DFT results

Compound  Symmetry  System  Theory  Remark  Result
tetragonal ordered In₀.₆Ga₀.₄As  P4/mmm  -  SCAN+rVV10  -  computed band gap 0.00 eV
tetragonal Mn₄Fe₃Ni  I4/mmm  -  DFT (r2SCAN)  -  electronic DOS in a window of about ±0.2 eV centered on the Fermi energy 0.583 states/eV per atom; spin polarization near the Fermi level 92.39 %; maximum local spin moment 3.392 Bohr magnetons; orbital part of the moment on the most strongly magnetic element 0.013 Bohr magnetons
trigonal CrTiSiC₃  P3m1  -  LAK  -  formation energy per atom 0.06 eV/atom
monoclinic Cu₃AgO₄  P2  -  DFT (PBEsol)  -  configurational energy (Fmmm ordering taken as zero) 19.60 meV atom⁻¹
3R-NbS₂  R3m  at 1 GPa  GFN1-xTB (tight binding)  doubtful: it relaxed to a cell whose proportions differ from the given one's by over 8%  average volume per atom 15.6 Å³/atom
monoclinic C₄H₃BrN₂  P2₁/c  -  HSE06+D3(BJ)  -  me* 3.54 mₑ
RhAgCu2  Pmm2  -  DFT (PBEsol)  -  average volume per atom 13.3 Å³/atom
tetragonal NaCaIrH₆  P4/nmm  +1.6% biaxial strain in the (001) plane  DFT (PBEsol)  -  average volume per atom 10.6 Å³/atom
tetragonal TaNi₆Sb  P4/mmm  -  DFT (r2SCAN)  -  bulk modulus 206 GPa
hexagonal YNi₂Mg₃  P6/mmm  -  r²SCAN-L  -  electronic DOS in a window of about ±0.2 eV centered on the Fermi energy 0.631 states/eV per atom
Hf2ScN  P63/mmc  -  mBEEF  -  electronic DOS in a window of about ±0.2 eV centered on the Fermi energy 0.781 states/eV per atom
trigonal CaZn₂O₃  P3m1  -  GW (G0W0 from PBE)  -  computed band gap 2.33 eV